compound & space group & system & method & result \\
\hline
CaCu2Al2 & #139 & Ga-on-Al substitution, 1 of 10 replaced & PBEsol & substitution energy E_sub -0.1 eV \\
ordered Cd0.5Hg0.5S0.25Se0.75 & #156 & (11-20) surface plane, film 4.3 angstroms in thickness & MACE-MPA-0 (machine-learned potential) & surface energy σ 0.1 J m-2 \\
Y2Se3 & Fddd & (001) surface, 18.1 Å film & HSE06 & conduction band minimum below the vacuum level 3.4 eV \\
Mn5FeCo6 & #65 & neutral Mn vacancy (site 1 of 3), 36 atoms/cell & r2SCAN+rVV10 & average DOS within approximately ±0.4 eV of the Fermi level 0.697 states/eV per atom; DOS spin polarization near E_F 28.26 %; net μ_spin per cell 81.49 μ_B; maximum site-projected spin moment 3.287 μ_B \\